Computed values

[HSE06] Ge₂Sb₂S₅ (Cm, monoclinic): theoretical bandgap = 0.72 eV